DFT results

compound  case  theory  remark  nuclear quadrupole coupling constant C_Q of ¹⁷O [MHz]  EFG tensor asymmetry
non-crystalline InGaZnO4  O atom (neighbours Ga at 1.89 Å (which has 4 O), Ga at 2.04 Å (5 O), Zn at 2.08 Å (4 O), Zn at 2.16 Å (4 O); 3.71 Å from the defect) at an O vacancy (charge +2; the missing O was bonded to 1 Ga and 2 Zn; nearest metals Zn at 2.3 Å, Zn at 3.0 Å, Ga at 3.4 Å, Zn at 3.5 Å and Ga at 3.6 Å)  HSE06 on r2SCAN geometries  such values missed their lab check; a learned potential made the glass; includes a lasting rearrangement of the glass; the sign means little, as η is near 1  2.83  0.91
amorphous multicomponent oxide with In, Ga and Zn cations in a mole ratio of 2:1:1  O atom (neighbours Ga at 1.93 Å (which has 5 O), Zn at 1.98 Å (4 O), In at 2.25 Å (5 O), In at 2.37 Å (5 O); 2.55 Å from the defect) at an O vacancy (charge 0; the missing O was bonded to 1 In, 1 Ga and 1 Zn; nearest metals Ga at 1.4 Å, In at 1.8 Å, Zn at 2.0 Å, In at 3.6 Å and In at 3.8 Å)  LAK on r2SCAN geometries  such values missed their lab check; a learned potential made the glass; the sign means little, as η is near 1  -3.40  0.94